HISS run on O-site C with added H close to the a-HfO2/a-InGaZnO4 interface, at a depth of 0.9 Å in amorphous InGaZnO4 from interface 1 (remark: one site in one model; includes a wider rearrangement of the stack; its depth differs with its charge; the passivant doesn't stay bonded at the defect; not checked against measurements) finished: defect passivation energy, H2 molecule reference, mid-gap Fermi level of amorphous InGaZnO4 (negative = energy released) = -1.78 eV
HSE06 run on Si vacancy with added H near the interface of nitrided SiO2 on 4H-SiC(11-20), depth 2.2 Å in 4H-SiC, interface 1 (remark: one site in one model; the defect moves or rebonds away from this site; includes a wider rearrangement of the stack; not checked against measurements) finished: ΔE_pass (molecular H2 reference, EF at 4H-SiC midgap, negative if exothermic) = -1.11 eV
r²SCAN run on O on N's site with added H near the interface of Si3N4 on the polar faces of GaN, 3.9 Å inside GaN from interface 1, Si3N4/GaN on the (0001) Ga face (remark: one site in one model; not checked against measurements) finished: defect passivation energy with a reservoir of H2 molecules and a mid-gap Fermi level in GaN (negative for an exothermic reaction) = 1.22 eV